With ωB97M-V/SMD//B3LYP-D4, we obtain for the cleavage of the Si–Ge bond by aqueous OH⁻ in the SiH2F-GeH3 cluster model of SiGe (1 M etchant, 3 more waters treated explicitly, associative channel) (remark: this method missed its lab check) a reactant-complex free energy at 25 °C, referenced to the free reactants of 34.7 kJ mol⁻¹, a Gibbs energy change from the separated reactants to the first intermediate (adduct) at 25 °C of -23.2 kJ mol⁻¹, a Gibbs energy of the Si–Ge cleavage transition state (TS2) at 25 °C measured from the reactants at infinite separation of -21.2 kJ mol⁻¹, a ΔG of the second intermediate vs. separated reactants (bond broken, new group bound to the center, 25 °C) of -33.3 kJ mol⁻¹, a Gibbs free energy of TS3 (H transfer) relative to the separated reactants at 25 °C of -27.2 kJ mol⁻¹ and a relative Gibbs energy of the post-reaction complex (25 °C, separated reactants as zero) of -106.3 kJ mol⁻¹.
With LC-ωPBE-D3(BJ)/SMD//B3LYP-D4, we obtain for the reaction of HF2⁻ with the cyclic Si(OH)2O(SiH2O) cluster in water (strained SiO2 model, breaking the Si–O bond of Si(OH)2-O) (1 M etchant, 3 more waters treated explicitly, associative channel) (remark: this method missed its lab check) a reactant-complex free energy at 25 °C, referenced to the free reactants of 12.9 kJ mol⁻¹, a ΔG at 25 °C from the separated reactants to the first transition state (Si–F bond formation with hydrogen transfer) of 26.7 kJ mol⁻¹, a Gibbs free energy of the intermediate (adduct) relative to the separated reactants at 25 °C of -28.1 kJ mol⁻¹, a ΔG‡ of the second TS (Si–O scission with H transfer, 25 °C) measured from the separated reactants of -26.5 kJ mol⁻¹ and a relative Gibbs energy of the post-reaction complex (25 °C, separated reactants as zero) of -94.6 kJ mol⁻¹.
With PBE0-D3(BJ)/SMD//B3LYP-D4, we obtain for the scission of the Si-N bond of SiF3-NH2 (a Si3N4 model cluster) by OH⁻ in aqueous solution (1 M etchant, 3 more waters treated explicitly, associative channel) (remark: this method missed its lab check) a reactant-complex free energy at 25 °C, referenced to the free reactants of 32.0 kJ mol⁻¹, a first transition-state free energy referenced to the reactants at infinite separation (silicon–oxygen bond formation, 25 °C) of 40.9 kJ mol⁻¹, a Gibbs energy change from the separated reactants to the first intermediate (adduct) at 25 °C of 10.7 kJ mol⁻¹, a Gibbs energy ΔG of the 2nd intermediate (addition complex) relative to the infinitely separated reactants at 25 °C of -60.8 kJ mol⁻¹, a Gibbs free energy of TS3 (H transfer) relative to the separated reactants at 25 °C of -30.1 kJ mol⁻¹ and a G_rel of the 3rd intermediate (adduct, T = 25 °C, zero at isolated reactants) of -44.3 kJ mol⁻¹.
Calculations on Ge–Ge bond scission by aqueous HF2⁻ in Ge(GeH3)(SiH3)(OH)-GeH3 (SiGe cluster model) (explicit solvation by 3 extra waters, 1 molar etchant, direct channel, not via an adduct) with ωB97M-V/C-PCM//B3LYP-D4 (remark: this method missed its lab check) yield a reactant-complex free energy at 25 °C, referenced to the free reactants of 26.1 kJ mol⁻¹, a Gibbs energy of the first intermediate relative to the separated reactants (with the bond broken and a new group on the center, 25 °C) of 113.0 kJ/mol, a Gibbs free energy of TS2 (Ge–F bond formation and 3 H transfers) relative to the separated reactants at 25 °C of 151.1 kJ mol⁻¹, a ΔG of the second intermediate vs. separated reactants (bond broken, new group bound to the center, 25 °C) of 130.7 kJ mol⁻¹, a ΔG(TS3, 2 H transfers) vs. separated reactants at 25 °C of 140.2 kJ mol⁻¹ and a relative Gibbs energy of the post-reaction complex (25 °C, separated reactants as zero) of 34.4 kJ mol⁻¹.